Calculated properties

Formula	System	Theory	Remark	Size of the quadrupole coupling C_Q of ²H (mean over 8 sites) [MHz]	Size of the quadrupole coupling C_Q of ²H (lowest of 8 sites) [MHz]	Size of the quadrupole coupling C_Q of ²H (highest of 8 sites) [MHz]	Scatter (1σ) of the size of the quadrupole coupling C_Q of ²H (over 8 sites) [MHz]
a-InGaZnO4 (low density, 4.75 g/cc)	H on metal at an O vacancy holding two H (charge +2)	r2SCAN	such values missed their lab check, which had only other elements; a learned potential made the glass; some sites include a lasting rearrangement of the glass	0.064	0.038	0.082	0.016